formula	space group	case	theory	remark	⁹¹Zr isotropic hyperfine coupling constant [MHz]
ordered Hf$_{0.5}$Zr$_{0.5}$O$_{2}$	Pc, #7	$\mathrm{Ti_{Hf}}$–$\mathrm{Al_{Hf}}$ complex, polar orthorhombic phase, Hf and Zr in alternate (001) planes, charge 0, spin 1/2, about C1 symmetry, nucleus: Zr with 7 O at 2.05 to 2.34 Å, 3.57 Å from the atom with the most spin	DFT-HSE06	a lower, rearranged state exists; the isotropic part is numerically unsure by about 3 MHz; the isotropic part lacks core polarization	2.40
monoclinic zirconium dioxide	P2$_{1}$/c, #14	$\mathrm{N_{O}}$–$\mathrm{Ga_{Zr}}$ complex, charge +3, spin 1/2, on the O site with 3 Zr at a mean 2.09 Å, about C1 symmetry, nucleus: Zr with 6 O at 2.00 to 2.29 Å and 1 N at 2.79 Å, 2.79 Å from the atom with the most spin	PBEsol on HSE06 geometries	the isotropic part is numerically unsure by about 3 MHz; the isotropic part lacks core polarization	4.74
ZrSiO4	I41/amd	vacancy of O next to a vacancy of O, charge +1, spin 1/2, about C2v symmetry, nucleus: Zr with 6 O at 2.11 to 2.23 Å, 2.95 Å from the atom with the most spin	DD-PBE0 on HSE06 geometries	hardly checked against measurements for such a metal; much of the isotropic part may be the PAW potential's error; the isotropic part is numerically unsure by about 3 MHz; the orbital term is left out, and may be large; the isotropic part lacks core polarization	36.3